DFT results

- gas-phase reaction GaH2(OiPr) → GaH2 + OiPr: a collision-limit estimate on ωB97M(2)//PBE0-D3(BJ) (remark: not checked against measurements) log10 of an upper bound on the high-pressure rate constant in s⁻¹ at 200 °C -26.4, log10 of an upper bound on the high-pressure rate constant in s⁻¹ at 300 °C -18.6, log10 of an upper bound on the high-pressure rate constant in s⁻¹ at 400 °C -13.1
- bare (0001)-oriented ruthenium surface, ordered monolayer of the thiol C6H6S (R-SH → RS* + ½ H2, R = phenyl), 3.17 molecules per square nanometre, with 1 in the computational cell: r2SCAN+rVV10 on rev-vdW-DF2 geometries (remark: this kind of calculation missed its lab check; such changes were mostly too negative) work function shift relative to the uncoated surface -1.74 eV
- amorphous InGaZnO$_4$ quenched at 3 K/ps, In atom (bonded to 4 O at 2.03 to 2.18 Å), melt-quench model no. 5, without defects: r2SCAN with semicore states (remark: such values missed their lab check, which had only other elements; a learned potential made the glass) quadrupole coupling constant C_Q of ¹¹⁵In -287 MHz
- Nb solute at the Σ11 (113)/[1$\bar{1}$0] symmetrical tilt grain boundary of bcc Mo, one solute per 0.99 nm² of boundary area: RPBE (remark: the same calculation in r2SCAN missed its lab check) solute segregation energy to the lowest-energy site from a substitutional site in bulk Mo (negative if bound) -0.50 eV